First-principles data

Q: What does r²SCAN give for an O atom (bonded to 2 In, 1 Ga and 1 Zn; 3.57 Å from the defect) at an O vacancy (charge 0; the missing O was bonded to 2 In and 2 Ga; nearest metals Ga at 1.7 Å, In at 1.8 Å, In at 2.4 Å, Ga at 2.5 Å and In at 3.3 Å) in amorphous InGaZnO4 of low density (5.53 g/cm³) (remark: such values missed their lab check; a learned potential made the glass)?
A: The quadrupole coupling C_Q of ¹⁷O is 3.74 MHz and the field-gradient asymmetry η is 0.26.